the gas-phase ion-pair formation e⁻ + AlH2(CF3) → AlH(CF3)⁺ (rearranged) + H⁻ + e⁻ was studied in CCSD(T)//ωB97X-D3(BJ) (remark: not checked against measurements), where its reaction threshold energy from thermochemistry at 0 K equals 8.93 eV. A W substitutional on Hf in monoclinic HfO2 [P21/c] (charge 0, spin 1, about C1 symmetry, nucleus: W with 7 O at 2.02 to 2.19 Å, part of the defect and with the most spin) was studied in DD-PBE0 on HSE06 geometries (remark: transition-metal guests' couplings missed their lab check; the orbital term is left out, and may be large; the isotropic part lacks core polarization), where its b(¹⁸³W) (hyperfine tensor with A∥ = a + 2b) equals 9.81 MHz. Within r2SCAN, hydrogen interstitial (H_i) in a-In-Ga-Zn-O with In:Ga:Zn = 1:3:6 (154-atom cell, configuration 4) (remark: a learned potential made the glass; not checked against measurements) is found to have a mean energy over all O sites relative to the most stable form found, charge +1 of 0.64 eV and a standard deviation of the O-site energies, all sites, +1 charge state of 0.35 eV. Within HSE06 on r²SCAN geometries, an O atom (bonded to 3 In and 1 Ga; 3.44 Å from the defect) at an O vacancy (charge 0; the missing O was bonded to 2 In and 2 Zn; nearest metals Zn at 1.6 Å, In at 1.9 Å, In at 2.2 Å, Zn at 2.4 Å and In at 3.5 Å) in amorphous mixed oxide of indium, gallium and zinc in the atomic proportions 2:1:1 (remark: such values missed their lab check; a learned potential made the glass) is found to have a ¹⁷O quadrupolar coupling constant C_Q of -3.64 MHz. Within LDA, AlN with 33.3% cation-site Er doping in the layered-hexagonal (h-BN-type) phase, layers held planar (fully relaxed Al32Er16N48 supercell, one special quasi-random structure) (remark: not checked against measurements) is found to have an E − E_wz of 162.1 meV per formula unit. the Al + OAc dissociation channel of the isolated Al(OAc) molecule was studied in B2GP-PLYP-D3(BJ)//ωB97X-D3(BJ) (remark: not checked against measurements), where its BDE(0 K) equals 5.31 eV. Within LAK on r²SCAN geometries, an In atom (bonded to 6 O; to 5 O without the defect; 3.72 Å from the defect) at interstitial H (charge -1; as H on metal; nearest metals Ga at 1.6 Å, In at 2.7 Å, Zn at 2.8 Å, In at 3.1 Å and Ga at 3.5 Å) in amorphous mixed oxide of indium, gallium and zinc in the atomic proportions 2:2:1 (remark: such values missed their lab check, which had only other elements; a learned potential made the glass; usually not the lowest form at this charge; includes a lasting rearrangement of the glass; the sign means little, as η is near 1) is found to have a ¹¹⁵In quadrupolar coupling constant C_Q of -158 MHz. Within transition-state theory with Eckart tunneling on PBE0-D3(BJ)//ωB97X-D3(BJ), the bimolecular gas-phase exchange GeCl4 + Zn(C2H5)2 → GeCl3CH2CH3 + Zn(C2H5)Cl (remark: not checked against measurements) is found to have a decadic logarithm of the reaction rate constant in cm³ per molecule per second at 100 °C in the high-pressure limit of -23.8, a decadic logarithm of the reaction rate constant in cm³ per molecule per second at 200 °C in the high-pressure limit of -22.0, a decadic logarithm of the reaction rate constant in cm³ per molecule per second at 300 °C in the high-pressure limit of -20.9 and a decadic logarithm of the reaction rate constant in cm³ per molecule per second at 400 °C in the high-pressure limit of -20.0. oxygen vacancy near the a-HfO2/a-InGaZnO4 interface (0.5 Å into the amorphous InGaZnO4 from interface 2, total charge +1, reaction: H in the O vacancy → the vacancy + H on a nearby anion) was studied in HISS + transition-state theory with a kT/h prefactor (remark: one path at one site in one model; the products have a lower arrangement; not checked against measurements), where its base-10 logarithm of the reverse rate constant (s⁻¹) including zero-point energy at 125 °C equals 7.6 and its base-10 logarithm of the reverse rate constant (s⁻¹) including zero-point energy at 400 °C equals 10.0. Within HSE06 on r²SCAN geometries, a Ga atom (bonded to 5 O; 2.27 Å from the defect) at interstitial H (charge -1; as H on metal; nearest metals In at 1.7 Å, Ga at 2.3 Å, In at 3.0 Å, Ga at 3.2 Å and Ga at 3.2 Å) in amorphous ternary oxide containing indium and gallium in a mole ratio of 3 to 1 (remark: such values missed their lab check; a learned potential made the glass; the structure isn't a minimum in HSE06; usually not the lowest form at this charge; includes a lasting rearrangement of the glass) is found to have a NQCC C_Q for Ga-71 of -11.3 MHz. Within r2SCAN, a Zn atom (bonded to 4 O; 2.72 Å from the defect) at an O vacancy holding one H (charge -1; as H on metal; the missing O was bonded to 1 In, 1 Ga and 1 Zn; nearest metals Ga at 1.8 Å, Zn at 2.1 Å, In at 2.6 Å, Zn at 2.7 Å and Zn at 3.3 Å) in am-InGaZnO4 (remark: such values missed their lab check; a learned potential made the glass; it may ionize in a larger cell; metals trap two of the electrons, and in HSE06 such forms are almost never as stable as charge +1; includes a lasting rearrangement of the glass; the sign means little, as η is near 1) is found to have a ⁶⁷Zn quadrupolar coupling constant C_Q of -19.0 MHz and an asymmetry parameter of the nuclear quadrupole interaction of 0.91. an extra Zn atom in amorphous Si4O5N2 (charge 0, mean over cells) was studied in r2SCAN (remark: a learned potential made the glass), where its atoms-in-molecules charge of Zn in the pre-migration state equals 0.43 e, its net spin moment at the start of migration equals 0 μ_B, its minimum Zn–neighbour separation at the beginning of the migration path equals 2.61 Å and its host strain energy at the start of the migration path equals 1.50 eV. the entrance-channel complex for gas-phase formation of RuO(SiH2F)F3 from RuOF4 and SiH2 by insertion (singlet state) was studied in r²SCAN-D4//ωB97X-D3(BJ) (remark: not checked against measurements; spin-contaminated), where its enthalpy at 298 K with respect to the infinitely separated reactants equals -274.7 kJ/mol. a free-standing (001) film of 6 cation layers cut from θ (C2/m) Al2O3 (indexed on a 11.8 × 2.9 × 5.6 Å cell, in-plane lattice relaxed, with areas as cut, bare) was studied in r²SCAN+rVV10 (remark: not checked against measurements), where its energy of the crystal that it was cut from relative to the bulk α (corundum, R-3c) phase equals 76.9 meV per cation. A C atom (bonded to 1 H at 1.09 Å and 3 Si at 1.99 to 2.01 Å; 0.5 Å into the amorphous SiO2 from the interface at the Si face (0001) of 4H-SiC) in a stack of 4H-SiC/SiO2 heterostructure formed on the polar faces was studied in r²SCAN ΔSCF on HSE06 geometries (remark: atoms' shifts narrowly missed their lab check; one small model of the interface; includes this model's interface dipole), where its C 1s core-level shift with respect to the mean binding energy in the 4H-SiC interior equals 0.44 eV. the aqueous conversion of [RuF(OH)4(H2O)]²⁻ (octahedral, doublet) to [RuF(OH)4]²⁻ (square pyramidal, quartet) (balanced with H2O(l)) was studied in ωB97M-V/SMD//B3LYP-D4 with no outer waters (remark: not checked against measurements), where its Gibbs energy change under standard-state conditions at 25 °C equals 35.7 kJ/mol. Within r²SCAN+rVV10, one HCl molecule in hydrogenated amorphous carbon (a-C:H) with 36% H (modelled as C96H54) (at one cell's bottleneck, in a ring of 25 C atoms, centred 1.47 Å from the nearest atom of the undisturbed glass, closest contact H to H 1.94 Å, at the transition state) (remark: the glass is a bond-switching model; for the intact gas, which may also react with the glass) is found to have a highest harmonic vibrational wavenumber of the guest in the rigid glass of 2810 cm-1, a harmonic vibrational frequency of the guest's 2nd highest mode with the glass atoms frozen of 510 cm-1, a 3rd highest harmonic frequency of the guest (host atoms fixed) of 400 cm-1, a harmonic vibrational frequency of the guest's 4th highest mode with the glass atoms frozen of 270 cm-1 and a harmonic vibrational frequency of the guest's 5th highest mode with the glass atoms frozen of 190 cm-1. Within r²SCAN+rVV10, one Sc atom on free-standing pristine monolayer 1H-WSe2 (where it lands) (remark: this method missed its lab check) is found to have a distance of the atom from the monolayer mid-plane of 3.51 Å. Within HISS, an interstitial Au atom in β-Si3N4 (net magnetization 1 μB (q = -2), 0 μB (q = -3)) (remark: one charge is never the lowest (negative U); such barriers missed their lab check, and real ones can be far lower) is found to have a classical electron trapping barrier from configuration-coordinate potential energy curves, defect charge -2 before capture of 0.01 eV and an electron capture barrier from Marcus theory (initial charge state -2) of 0.01 eV. Within r²SCAN+rVV10, wurtzite GaN with Mg on 25% of the cation sites and W on 8.33% of the cation sites (stress-free, one quasi-random Ga32Mg12W4N48 cell) (remark: this method missed its lab check) is found to have an in-plane optical dielectric constant (perpendicular to c) of 5.76 and an ε_∞ parallel to c of 5.95. Within RPBE//r²SCAN+rVV10, the reaction Cl* + H* → HCl(g) (recombinative desorption) at the two atoms of one dimer (Si-Cl and Si-H) on otherwise clean Si(001)-2×1 with in-plane strain ε∥ = −1.5% (2.29 nm² supercell) (remark: not checked against measurements) is found to have a reaction energy with products at infinite separation of 2.27 eV. Within r²SCAN (VASP), Sn_Ru at the ISF on the (111) plane in Ru [Fm-3m] (remark: not checked against measurements; the reference site may not be converged) is found to have an E_seg at the site nearest the fault plane, negative for binding of 0.775 eV and an E_seg at the most stable site near the fault, negative for binding of -0.073 eV. Within RPBE on rescaled r²SCAN geometries, a freestanding 0.21-nm-thick (110)-oriented thin film of IrAl [Pm-3m] (1 ML thick) (remark: this method missed its lab check on elements' work functions) is found to have a work function Φ of 5.15 eV. Within DD-PBE0, the molecular O2 interstitial defect in amorphous InZnO (In/Zn = 1/2) (at a site beside a void where it rests at charge 0 as a triplet O2 molecule, with O bonded to In at 2.52 Å, In at 2.55 Å, and O bonded to Zn at 2.49 Å, Fermi level at the conduction band minimum, against O2 gas) (remark: a learned potential made the glass; not checked against measurements, and a related check on crystals missed; without dispersion; one site in one model; includes a lasting rearrangement of the glass) is found to have a formation energy at charge -2 of -0.33 eV. electron-attachment-induced NCO loss from gas-phase SiH3(NCO) giving SiH3⁻ was studied in B2GP-PLYP-D3(BJ)//ωB97X-D3(BJ) (remark: not checked against measurements), where its reaction threshold energy from thermochemistry at 0 K equals 3.82 eV. An O atom (bonded to 1 In, 1 Ga and 1 Zn; 3.11 Å from the defect) at an O vacancy holding two H (charge +2; as one H on metal and a hydroxyl; the missing O was bonded to 1 In, 1 Ga and 2 Zn; nearest metals Ga at 1.7 Å, Zn at 2.1 Å, Zn at 2.3 Å, In at 2.8 Å and Ga at 3.5 Å) in amorphous mixed oxide of indium, gallium and zinc in the atomic proportions 1:3:2 was studied in r2SCAN (remark: such values missed their lab check; a learned potential made the glass), where its ¹⁷O quadrupolar coupling constant C_Q equals 5.43 MHz and its asymmetry parameter of the nuclear quadrupole interaction equals 0.23. thermal ALD of TiSi2 on Si-terminated C54-TiSi2(111) from TiI4, then SiH2Cl2 (doses: 10 Pa for 2 s then 100 Pa for 10 s, with 5 s purges) was studied in a mean-field microkinetic model on r²SCAN+rVV10//rev-vdW-DF2 (worse than guessing on published processes) (remark: this model missed its lab check; some by-products' volatility is assumed; saturation is unsure, as dense layers rebuild the surface; etching; that may be false, as this functional puts deposition too far uphill; etching may be this functional's error), where its net growth per cycle of silicon at a deposition temperature of 400 °C equals -0.39 atoms/nm² and its net growth per cycle of titanium at a deposition temperature of 400 °C equals -0.19 atoms/nm². Within r²SCAN + T-matrix and Boltzmann transport, a Ca substitutional on Si in zinc-blende SiC (defect charge -1, spin moment 1 μ_B, 1×10²⁰ defects per cm³, phonon-electron scattering not included) (remark: this method missed its lab check on dopants that give free carriers; leaves out scattering by the defect's spin or reorientation; may not be converged in the phonon mesh) is found to have a phonon thermal conductivity at 300 K with the defect's mass mismatch but unchanged force constants of 425 W/mK. Within optB88-vdW//rev-vdW-DF2, SiH3OC(CH3)(CHC(CH3)(O))(ads) → SiH2OC(CH3)(CHC(CH3)(O))(ads) + H(ads) on CoSi2(110) (Co/Si-terminated) (remark: not checked against measurements; a lower, chelated state may have been missed) is found to have a reaction energy with each species adsorbed separately of -0.71 eV. Within PBE0-D3(BJ)/SMD//B3LYP-D4, the aqueous cleavage of the Si-O bond of Si(OSiH3)3-OH (a cluster model of SiO2) by HF2⁻ with NH4⁺ (3 further explicit waters, etchant at 1 mol/L, its parts already together, an alternative to the lowest path found, associative path) (remark: this method missed its lab check) is found to have a free energy of activation ΔG_act (25 °C, max. rise from reactants or any prior minimum) of 64.1 kJ/mol. Within PBEsol on r²SCAN+rVV10 geometries, SrTiO3 (perovskite, 4 f.u. cell, 1 C in place of Ti) (stress-free, space group P1, pseudocubic axes a ≤ b ≤ c) (remark: this method missed its lab check) is found to have an a-axis high-frequency permittivity ε_∞ of 4.62, a high-frequency dielectric constant along b of 4.74 and an optical dielectric constant along the c axis of 4.79. an isolated pair of neutral C and Ga atoms (lowest electronic state found, relative to the separate atoms) was studied in scalar-relativistic Hartree-Fock (remark: not checked against measurements), where its interaction energy at a separation of 0.125 Å equals 8952.0 eV, its interaction energy at a separation of 0.15 Å equals 6462.7 eV, its interaction energy at a separation of 0.2 Å equals 3661.1 eV, its interaction energy at a separation of 0.25 Å equals 2270.8 eV, its interaction energy at a separation of 0.3 Å equals 1518.3 eV and its interaction energy at a separation of 0.35 Å equals 1070.4 eV.